First-principles data

crystal & symmetry & system & functional & remark & formation energy [eV] \\
\hline
Ba5Au2O8 (barium gold oxide) & #139 & neutral O interstitial, 30-atom host supercell, chemical potentials taken from the elemental phases & MACE-MPA-0 (machine-learned potential) & - & -0.01 \\
Pt3Ni5GeSi3 & #6 & neutral Si monovacancy (next to 6 Ni and 3 Pt), 24-atom host supercell, chemical potentials taken from the elemental phases & PET-OMat-S (machine-learned potential) & - & 2.09 \\
SrPd6In6 intermetallic & #12 & neutral In monovacancy (site 1 of 3), 26-atom host supercell, chemical potentials taken from the elemental phases & r2SCAN & - & 0.25 \\
CaAg2AlS4 (calcium silver aluminum sulfide) & #121 & neutral Al monovacancy, 32-atom host supercell, chemical potentials taken from the elemental phases & PBEsol & - & 5.08 \\
RhZn2Ga intermetallic & #194 & neutral Rh antisite on the Ga site, 32-atom host supercell, chemical potentials taken from the elemental phases & PET-OMAD-S (machine-learned potential) & - & -0.11 \\
Ba2Au4AlGe3 & P-4m2 & neutral Ba interstitial, 30-atom cell, from the pure elements & r2SCAN & - & 2.68 \\
Ti3Ir2Si3 (titanium iridium silicide) & #63 & neutral Ti monovacancy (10-fold site), 48-atom host supercell, chemical potentials taken from the elemental phases & optB88-vdW & doubtful: it includes the strain energy of another functional's geometry & 2.98 \\
Ag3GaTe4 (silver gallium telluride) & #121 & neutral Te monovacancy, 32-atom host supercell, chemical potentials taken from the elemental phases & PBEsol & - & 1.22 \\
Mo4S7Se & #156 & neutral S monovacancy (site 5 of 7), 36-atom host supercell, chemical potentials taken from the elemental phases & LDA & doubtful: it includes the strain energy of another functional's geometry & 3.58 \\
Zn4S2SeTe & P3m1 & neutral Zn vacancy (site 1 of 8), 48-atom cell, from the pure elements & r2SCAN & - & 2.33 \\
YSeF & #62 & neutral Y monovacancy, 24-atom host supercell, chemical potentials taken from the elemental phases & r2SCAN & doubtful: it includes the strain energy of another functional's geometry & 8.95 \\
Ti6PtTe2 (titanium platinum telluride) & #189 & neutral Pt antisite on the Te site, 27-atom host supercell, chemical potentials taken from the elemental phases & r2SCAN+SOC & doubtful: it includes the strain energy of another functional's geometry & -0.15 \\